First-principles data

Calculations on MgAl2SiAs4 [I-4] with r²SCAN yield a magnetization M of 0.00 μB/atom.